First-principles data

Crystal, Space group, Theory, States at Fermi level with spin-orbit coupling [per eV per atom]
Pd4AgAu4, I4/mmm, r²SCAN, 0.47